{"compound": "single-layer TaOF2 with the NbOI2-type structure", "system": "relaxed from a polar start", "method": "r2SCAN+rVV10", "remark": "it has no polar well; another form is lower than the polar one", "metal-oxygen chain-axis lattice constant [Å]": 3.825, "lattice constant along the halide-bridged axis [Å]": 5.864, "dimerization amplitude Δd, long minus short M–M distance across the halogen bridges [Å]": 0.530}
{"compound": "an NbOI2-type monolayer of NbOI2", "system": "at +4% biaxial strain, relaxed from a polar start", "method": "r2SCAN", "remark": "not checked against measurements", "metal-oxygen chain-axis lattice constant [Å]": 4.072, "lattice constant along the halide-bridged axis [Å]": 7.852, "thickness measured from the bottom atomic plane to the top atomic plane [Å]": 4.49, "dimerization amplitude Δd, long minus short M–M distance across the halogen bridges [Å]": 1.306, "2D polarisation P_∥ parallel to the layer [pC/m]": 210, "mean effective charge of a metal cation over its polar off-centre shift [e]": 8.0}